1. initially clean α-Al2O3(1-102) surface with 0.8 O atoms per nm² each replaced by 2 Br, 1.22 nm² cell: r²SCAN+rVV10 (remark: from a provisional projection) mean ICOHP of the intact back bonds to O before the modification (surface Al bonded to 1 Br of the added atoms) -4.84 eV, mean ICOHP of the intact back bonds to O after the modification (surface Al bonded to 1 Br of the added atoms) -4.59 eV